DFT results

[LAK ΔSCF on r²SCAN geometries] amorphous In-Ga-Zn-O (In:Ga:Zn = 2:1:3), nearest metal to an H on metal at an O vacancy holding one H (charge +1) (remark: not checked against measurements; a learned potential made the glass; some sites include a lasting rearrangement of the glass): 1σ spread of the In 3d core-level binding-energy shift over 7 sites where that atom is In = 0.26 eV, 1σ spread of the Zn 2p core-level binding-energy shift over 10 sites where that atom is Zn = 0.26 eV
[r²SCAN ΔSCF] amorphous In-Ga-Zn oxide (In:Ga:Zn = 5:1:6), metal with a share of the trapped electrons at an O vacancy holding one H (charge -1; with two electrons trapped on metals) (remark: not checked against measurements; a learned potential made the glass; most sites may ionize in a larger cell; some sites aren't minima in HSE06; some sites include a lasting rearrangement of the glass; most sites are probably less stable than at charge +1): 1σ spread of the In 3d core-level binding-energy shift over 29 sites where that atom is In = 0.28 eV
[r²SCAN ΔSCF] amorphous In-Ga-Zn-O (In:Ga:Zn = 3:1:2), nearest metal to an H on metal at interstitial H (charge -1) (remark: not checked against measurements; a learned potential made the glass; some sites include a lasting rearrangement of the glass; most sites probably have a lower form): 1σ spread of the In 3d core-level binding-energy shift over 10 sites where that atom is In = 0.19 eV
[LAK ΔSCF on r²SCAN geometries] amorphous InZnO_x (In/Zn = 1/1), metal with a share of the trapped electrons at an O vacancy holding one H (charge -1; with two electrons trapped on metals) (remark: not checked against measurements; a learned potential made the glass; most sites may ionize in a larger cell; some sites aren't minima in HSE06; most sites are probably less stable than at charge +1): 1σ spread of the In 3d core-level binding-energy shift over 20 sites where that atom is In = 0.28 eV
[HSE06 ΔSCF on r²SCAN geometries] InGaZnO4 in a low-density amorphous state at 5.24 g/cm³, metal atom (of those within 4 Å) whose 1s level changes most at an O vacancy (charge +2) (remark: not checked against measurements; a learned potential made the glass; some sites aren't minima in HSE06; some sites include a lasting rearrangement of the glass): 1σ spread of the In 3d core-level binding-energy shift over 6 sites where that atom is In = 0.38 eV